Within r²SCAN+rVV10, monoclinic IrTeF7 (space group P21) is found to have a cell volume per atom of 13.8 A^3/atom.